crystal & space group & system & functional & remark & result \\
\hline
Ba$_{2}$NiWO$_{6}$ & Fm$\bar{3}$m, No. 225 & - & LDA & doubtful: it includes the strain energy of another functional's geometry & ΔH$_{f}$ -2.62 eV/atom \\
H12CuSnN2O6 & P-1 & -1.5% biaxial strain in the (100) plane & r2SCAN+D3(BJ) & - & magnetic moment per atom 0.05 μ_B/atom \\